Simulation summary

Q: What does RPBE//r2SCAN+rVV10 give for the etch step (*O)SiF3 + ClF3(g) → *OClF2 + SiF4(g) (ClF3 breaking the last Si-O back bond; once the site has reacted with 1 HF) on F-terminated α-quartz SiO2(0001) (9.7 F/nm²) (1.44 nm² surface cell) (remark: not checked against measurements; a better way to the gas may need less)?
A: The desorption energy E_des of the volatile product is -0.60 eV.

Task: estimate the r2SCAN + transition-state theory with a kT/h prefactor result for a Ga dangling bond back-bonded to three As atoms near the Al2O3/In0.5Ga0.5As(110) interface (1.2 Å into the In0.5Ga0.5As from interface 1, the upper (110) face of In0.5Ga0.5As against Al2O3, total charge -1, reaction: Ga-H + H in a bond of the channel → bare Ga + H2) (remark: one path at one site in one model; the bonds that change differ from those named; not checked against measurements).
Answer: log₁₀ of the forward reaction rate (s⁻¹) including zero-point energy at 125 °C 3.4, log₁₀ of the forward reaction rate (s⁻¹) including zero-point energy at 400 °C 7.5, log10 of the ZPE-corrected reverse rate constant in s⁻¹ at 125 °C 3.1 and log10 of the ZPE-corrected reverse rate constant in s⁻¹ at 400 °C 7.3

Task: estimate the r2SCAN result for the recoil ejection of SiF from the surface of Cl/Si(111) (initially one Cl atop each surface Si) with 0.9 × 10¹⁴ cm⁻² of the Cl replaced by F (SiF recoiling as a unit along the outward normal, bound to the surface by 3 Si–Si bonds, its Si initially 2.07 Å below the uppermost atom, 1.15 nm² supercell at 0 K) (remark: on a coarse k-mesh that may miss the band edges).
Answer: calculated band-gap energy of the slab before the impulse is applied 1.36 eV

Q: What does r2SCAN+rVV10 give for a polar Pca2_1 Hf0.5Zr0.5O2(001) slab between the Ta faces of two TaN(111) electrodes shorted together (8 cation planes thick, ordered alloy, rock-salt TaN strained to fit the film, abrupt single-domain model, polarization counted from cubic fluorite, with 1/2 O removed and 1/2 N added for each outermost cation at its top interface, polarized toward the top interface, at the interface that the polarization points toward) (remark: not checked against measurements; an electrode reconstructed; the film reconstructed here)?
A: The areal number density of film O to electrode Ta contacts is 11.4 per nm², the d_min(O_film–Ta_electrode) is 2.08 Å, the average length of interfacial contacts between O atoms of the film and Ta atoms of the electrode is 2.15 Å, the areal number density of film N to electrode Ta contacts is 11.4 per nm², the d_min(N_film–Ta_electrode) is 2.12 Å and the average length of interfacial contacts between N atoms of the film and Ta atoms of the electrode is 2.21 Å.

Task: estimate the rev-vdW-DF2 result for SiClI2* → SiI2* + Cl* on Si-terminated HfSi(210) (b < c < a) (remark: not checked against measurements).
Answer: reaction energy for separately adsorbed reactants and products -0.45 eV

Q: What does DD-PBE0 give for O_i defect in amorphous In-Ga-Zn oxide, cation ratio In:Ga:Zn = 1:2:1 (where the defect of charge 0 is a peroxide species, first O coordinated to Ga at 1.87 Å and Zn at 2.22 Å, second to Zn at 1.96 Å and In at 2.15 Å) (remark: a learned potential made the glass; not checked against measurements, and a related check on crystals missed; one site in one model; includes a lasting rearrangement of the glass)?
A: The (0/2-) CTL below the CBM is 1.63 eV.

Q: What does rev-vdW-DF2 give for the reaction AlH(N(CH3)2)2* → Al(N(CH3)2)2* + H* on Al-terminated Ni2Al3(10-11) (remark: this method missed its lab check)?
A: The energy barrier for the surface reaction from the adsorbed initial state is 1.05 eV and the saddle-point energy with respect to the gaseous reactant is -2.17 eV.

Q: What does r2SCAN+rVV10 on rev-vdW-DF2 geometries give for an ordered monolayer of the phosphonic acid C12H11O3P (R-PO(OH)2 → RPO3H* + ½ H2, R = biphenyl-4-yl) on bare Ni(111) (3.85 molecules per nm², 2 per cell) (remark: this kind of calculation missed its lab check; such changes were mostly too negative)?
A: The coating-induced work function change is -1.96 eV.